First-principles data

Task: estimate the transition-state theory on ωB97M-V//r²SCAN+rVV10 result for the reaction NH2* + iPrOH → OiPr* + NH3 (iPrOH = isopropanol) on a-Si3N4 with 4.3 NH2/nm² and 4.3 NH/nm² (1.16 nm² surface unit cell, gas-phase pressure of 10 Pa) (remark: r2SCAN+rVV10 missed its lab check on sticking probabilities; its edge-sharing tetrahedra may be unusually reactive; one patch of a glass that a learned potential made; the slab has a lower form; with estimated vibrations).
Answer: log10 of the rate constant from the adsorbed state in s⁻¹ at 250 °C -4.0